Computed values

- YbZnPb, (10-10) film, about 8 Å thick, with Hg for the outermost Zn: HSE06 (remark: doubtful) density of states within about 0.2 eV of the Fermi level 0.435 states/eV per atom
- Ag8Au2Zn, (001) surface slab, thickness: approx. 12 Å, indexing: ordered cell: PBEsol density of states within about 0.2 eV of the Fermi level 0.276 states/eV per atom